DFT results

Formula; Symmetry; Case; Theory; Remark; Result
SiOCH model surface of methylated a-SiO₂ (2.8 Si-CH₃/nm², 1.4 OH/nm²); -; "reaction O-H* + Ru(tmm)(CO)3 → O-Ru(CO)3(tmm·H)* (Ru(tmm)(CO)3 = tricarbonyl(trimethylenemethane)ruthenium) at a full inhibitor layer of butyltrihydroxysilane (bound by Si(nBu)(OH)3 → SiC4H11O3* + H*; 2.8 per nm²), less one molecule per cell,, 1.45 nm² slab cell, gas phase at 10 Pa"; transition-state theory on ωB97M-V//r2SCAN+rVV10; "not checked against measurements; a higher saddle may lie on the way; a surface atom is drawn up, over an unknown barrier; an unconfirmed saddle; one patch of a glass that a learned potential made; the product can fall back, so it assumes a further step that takes 1 s; the slab may have a lower form; with estimated vibrations"; "log10 of the net rate per site in s⁻¹ at 150 °C, ignoring competing reactions -14.3; log10 of the net rate per site in s⁻¹ at 250 °C, ignoring competing reactions -11.9; log10 of the net rate per site in s⁻¹ at 350 °C, ignoring competing reactions -11.8"
3C-SiC; F4̄3m; point defect Y_Si; DD-RSH-CAM; this method missed its lab check on levels; PL band width W(300 K) for electron capture by the 0 state 0.52 eV
pristine TiN (100) facet; -; intact adsorbed H2S, areal coverage of 0.86 per square nanometer; r2SCAN on r2SCAN+rVV10 geometries; -; adsorbate-modified work function 2.48 eV
dissociation of adsorbed C₂H₅ into adsorbed CH₃CH and H on Mo/Si-terminated tetragonal MoSi₂(110); -; -; optB88-vdW//rev-vdW-DF2; not checked against measurements; surface reaction energy ΔE, each adsorbate in its own cell 0.03 eV